Computed values

According to PBEsol, In4GaP2As3 [Cm] has a volume of 25.9 Å³/atom.
At the r²SCAN level, LaSnSbO6 [P-31c] shows an energy relative to the P312 order of -0.334 meV/atom.